Computed values

compound, system, method, remark, lower end of the estimated range of log10 of the TiN(100) versus Si₃N₄ uptake-rate ratio at 350 °C, upper limit of lg(R_TiN(100)/R_Si₃N₄) at T = 350 °C
"clean TiN(100) vs. amorphous Si₃N₄ (4.3 NH₂/nm², 4.3 NH/nm²)", "initial uptake of bis(cyclopentadienyl)ruthenium after the inhibitor bis(dimethylamino)dimethylsilane (100 Pa; a layer with a one-molecule gap in each cell wherever it stays), precursor pressure of 10 Pa", transition-state theory on r²SCAN+rVV10 (no better than guessing on published processes), "this method missed its lab check on sticking probabilities; first steps on ideal surfaces, not a film's selectivity; one patch of a glass that a learned potential made; the limits are for a further step that takes 1 s or no time; the slab has a lower form; this approach missed its lab check on selectivity; uptake on TiN(100) is rough", 9.5, 13.6